Ra2CaMoO6 in Fm-3m; DFT-HSE06; calculated bandgap energy 3.47 eV
orthorhombic Ba2(AsO4)F in Pbcm, #57; r2SCAN+rVV10; mass density 5.11 g/cm³; E_compound − E_competing phases 28 meV atom⁻¹; atomisation energy per atom 5.34 eV per atom
hexagonal BiAl3Te6 in P622, #177; r2SCAN+rVV10; net magnetic moment μ 0.00 μB per atom
Co2Ni in Pnma; DFT-r2SCAN; average volume per atom 10.6 Å³/atom
monoclinic Sm5Ni3C in P21/m, #11; DFT-r2SCAN; heat of formation -0.27 eV per atom
tetragonal LiAgFe2Te4 in I-4, #82; r2SCAN+rVV10; bulk elastic modulus 38 GPa
ZnFeO2 in Amm2; r2SCAN+U; maximum local moment m_max 3.28 μB; magnetic polarization J 0.00 T; ferromagnetic stabilization energy relative to the lowest competing magnetic order -88 meV per magnetic atom
KClO3 in P-43m; a fit to the RPA's screening (on r2SCAN's bands); range-separation parameter 1.33 Å⁻¹
monoclinic Bi4Fe2O9 in C2, #5; r2SCAN+rVV10; calculated bandgap energy 1.33 eV
Cs2BiH in I4mm; DFT-r2SCAN; shear modulus of elasticity 3 GPa; Young's modulus of elasticity 8 GPa
CsRbKAuPb3Sn in Pc, (20-1) surface; r2SCAN+rVV10 (remark: may be polar); γ_surf 0.34 J/m²
monoclinic CaMn2GeN4 in Pc, #7; DFT-r2SCAN; average volume per atom 12.7 Å³/atom